Simulation summary

When Cu1 Sc1 Zr1 [C2/m] is calculated with r²SCAN, the Sc 3d orbital occupancy per atom is 1.9, the occupied Sc 3d band centre relative to EF is -1.27 eV, the Zr 4d orbital occupancy per atom is 3.3, the occupied Zr 4d band centre relative to EF is -1.46 eV, the Cu 3d orbital occupancy per atom is 9.7 and the occupied Cu 3d band centre relative to EF is -3.32 eV.
When Ag1 Au4 Ba2 Zn3 [P-4m2] is calculated with r²SCAN, the Ba 5p orbital occupancy per atom is 6.0, the occupied Ba 5p band centre relative to EF is -13.85 eV, the Ag 4d orbital occupancy per atom is 9.9, the occupied Ag 4d band centre relative to EF is -4.76 eV, the Au 5d orbital occupancy per atom is 9.8 and the occupied Au 5d band centre relative to EF is -4.65 eV.